compound & symmetry & functional & remark & formation energy [eV/atom] \\
\hline
Cd3Ga3I3SeTe2 & No. 157 & rVV10 & - & -0.51 \\
ordered PbS0.6Se0.4 & No. 71 & hybrid DFT (HSE06) & doubtful: it includes the strain energy of another functional's geometry & -0.57 \\
MoRu5Si4 & P4/mmm & PET-MAD-S 1.6 (machine-learned potential) & - & -0.54 \\
ScHfZnIn & P4mm & DFT (LDA) & doubtful: it includes the strain energy of another functional's geometry & -0.30 \\
Br2PtTe & No. 11 & TPSS & doubtful: it includes the strain energy of another functional's geometry & -0.35 \\
Mo2S5TeW & No. 8 & DFT (r2SCAN) & doubtful: it includes the strain energy of another functional's geometry & -0.83 \\
Cu3Ge2Ni4 & No. 164 & MACE-MPA-0 (machine-learned potential) & - & -0.16 \\
AlBi2FO4 & No. 12 & DFT-PBEsol & - & -1.90 \\
L12 CrCo3 & Pm-3m & SevenNet-l3i5 (machine-learned potential) & - & -0.01 \\
AuBa2CuO4 & No. 123 & LAK & doubtful: it includes the strain energy of another functional's geometry & -1.87 \\
CuNiPdSn & No. 119 & DFT-PBEsol & - & -0.28 \\
AgSiY & No. 187 & SevenNet-l3i5 (machine-learned potential) & - & -0.51 \\
Tl2Se5 & I4/m & PET-OMAD-S (machine-learned potential) & - & -0.07 \\
AgF2Rb & No. 166 & hybrid DFT (HSE06) & - & -1.92 \\
ordered AlSe0.75S0.25 & No. 8 & DFT (LDA) & - & -0.75 \\
ordered Ga0.2Al0.8P & No. 82 & PET-MAD-S 1.6 (machine-learned potential) & - & -0.69 \\